Calculations on the tungsten 4f core state in tungsten digermanide (WGe2) in No. 62 (reference: tungsten, in space group 229) with r2SCAN yield a binding energy from the Fermi level of 31.28 eV, a binding energy shift of -0.12 eV, an initial state part of the shift of -0.02 eV and a screening part of the shift of -0.10 eV.
Calculations on BaLaGa3O7 in No. 35 with r2SCAN yield a highest polar longitudinal frequency of 824 cm-1.
Calculations on conduction electrons in K3AuGe4 in No. 59 with HSE06 + spin-orbit coupling yield a highest power factor over relaxation time (300 K) of 9.8 ×10¹⁰ W/(m K² s), a highest power factor over relaxation time (600 K) of 25 ×10¹⁰ W/(m K² s) and a highest power factor over relaxation time (900 K) of 39 ×10¹⁰ W/(m K² s).
Calculations on Cs2Sr2BiSb in No. 99 (at 300 K) with r²SCAN+rVV10 yield a lattice thermal conductivity (a) of 1.0 W/(m K), a lattice thermal conductivity (b) of 1.0 W/(m K) and a lattice thermal conductivity (c) of 0.59 W/(m K).
Calculations on electrons in La2SiO5 in P21/c with r²SCAN + spin-orbit coupling yield a Seebeck coefficient at 300 K (doping 1e+18 per cm³) of -587 μV/K, a Seebeck coefficient at 300 K (doping 1e+19 per cm³) of -393 μV/K, a Seebeck coefficient at 300 K (doping 1e+20 per cm³) of -228 μV/K and a Seebeck coefficient at 300 K (doping 1e+21 per cm³) of -121 μV/K.
Calculations on Zn2Ge2AsP3 in No. 5 with r2SCAN yield a largest Pockels coefficient of 3.31 pm/V, a largest n3r of 124 pm/V and a largest n3r over the permittivity along the field of 9.68 pm/V.
Calculations on aluminum oxide (Al2O3) in No. 12 (at 300 K) with r2SCAN yield a cubic forces at classical thermal displacements percent of harmonic of 12, a four phonon percent of heat carrying phonons scattering of 2 and a tunnelling percent of conductivity of 3.
With r²SCAN+U, we obtain for ZnMnO3 in R-3 (at 600 K) a lattice thermal conductivity of 5.0 W/(m K), an isotopically pure lattice thermal conductivity of 5.0 W/(m K), a lattice thermal conductivity in 100 nm grains of 3.7 W/(m K), a lattice thermal diffusivity of 1.3 mm²/s, an isochoric heat capacity of 3.90 MJ/(m³ K) and a heat capacity weighted anharmonic linewidth percent of frequency of 3.1.
Calculations on YSeS in Immm with HSE06 + spin-orbit coupling yield a undoped Seebeck coefficient with scattering by density of states (600 K) of -773 μV/K and a undoped Seebeck coefficient with scattering by density of states (900 K) of -619 μV/K.
Calculations on La3TiSb5 in P63/mcm with r²SCAN+rVV10 yield a vibrational free energy (50 K) of 21 meV/atom, a vibrational free energy (100 K) of 15 meV/atom, a vibrational free energy (200 K) of -12 meV/atom, a vibrational free energy (298 K) of -50 meV/atom, a vibrational free energy (600 K) of -210 meV/atom and a vibrational free energy (1000 K) of -483 meV/atom.
Calculations on ringwoodite (magnesium orthosilicate) with HSE06 yield an electronic permittivity of 2.86, a refractive index of 1.69, a birefringence of 0.000, a reflectance below the gap of 0.066 and an electronic polarisability of 5.99 Å³ per formula unit. As measured, Mg2SiO4 (forsterite) has a refractive index of 1.67 (at 589 nm, single value for birefringent crystal). As measured, Mg2SiO4 (forsterite, Pnma) has a size of the birefringence of 0.035 (at 589 nm).
With r2SCAN, we obtain for ν-neodymium orthoborate (remark: without LO-TO splitting) a highest zone-center phonon of 1336 cm⁻¹.
With r2SCAN, we obtain for Ni2AlSi in No. 194 a plasma energy (a) of 6.4 eV and a plasma energy (c) of 4.7 eV.
With r²SCAN+U+rVV10 and HSE06, we obtain for molysite (FeCl3) in R-3 an electronic permittivity of 4.04, an ionic permittivity of 4.27, a refractive index of 2.01, a birefringence of 0.277, a reflectance below the gap of 0.113 and an electronic polarisability of 11.1 Å³ per formula unit.
With HSE06 + spin-orbit coupling, we obtain for Sr2Bi3 in No. 52 a undoped conductivity over relaxation time (300 K) of 130 ×10¹⁸ per Ω m s, a undoped conductivity over relaxation time (600 K) of 130 ×10¹⁸ per Ω m s and a undoped conductivity over relaxation time (900 K) of 130 ×10¹⁸ per Ω m s.
With r2SCAN, we obtain for HgGa4As4S in No. 160 (at 300 K) a median free path (heat carriers) of 27 nm, a median speed (heat carriers) of 2.1 km/s and a median lifetime (heat carriers) of 14 ps.
With r2SCAN, we obtain for CuPtGaO4 in No. 74 (at 600 K) a cubic forces at classical thermal displacements percent of harmonic of 22, a four phonon percent of heat carrying phonons scattering of 21 and a tunnelling percent of conductivity of 15.
With r²SCAN+U, we obtain for Mg2VO2(BO3) in No. 55 (remark: without LO-TO splitting) a highest zone-center phonon of 1346 cm⁻¹.
With HSE06 + spin-orbit coupling, we obtain for electrons in K2PdF6 in P-3m1 a Seebeck coefficient at 600 K (doping 1e+18 per cm³) of -828 μV/K, a Seebeck coefficient at 600 K (doping 1e+19 per cm³) of -630 μV/K, a Seebeck coefficient at 600 K (doping 1e+20 per cm³) of -431 μV/K and a Seebeck coefficient at 600 K (doping 1e+21 per cm³) of -231 μV/K.
With r2SCAN, we obtain for Zr2FePtBi2 in I-42d an isochoric specific heat at 298 K of 0.168 J/(g K).
Calculations on FeAs4 in C2221 with r2SCAN (remark: signs depend on the cell's orientation) yield a piezoelectric stress coefficient (e14) of -0.16 C/m², a piezoelectric stress coefficient (e25) of -0.29 C/m² and a piezoelectric stress coefficient (e36) of 0.36 C/m².
With r²SCAN+rVV10, we obtain for CuMgInTe3 in Cm a formation energy of -0.54 eV per atom.
With r²SCAN + spin-orbit coupling, we obtain for holes in Ga5O7(OH) in P63mc a highest power factor over relaxation time (300 K) of 12 ×10¹⁰ W/(m K² s), a highest power factor over relaxation time (600 K) of 16 ×10¹⁰ W/(m K² s) and a highest power factor over relaxation time (900 K) of 16 ×10¹⁰ W/(m K² s).
With r2SCAN, we obtain for Hf2Ni2InBi in No. 122 an elastic constant (C11) of 241 GPa, an elastic constant (C12) of 71.5 GPa, an elastic constant (C13) of 70.2 GPa, an elastic constant (C33) of 236 GPa, an elastic constant (C44) of 69.1 GPa and an elastic constant (C66) of 69.2 GPa.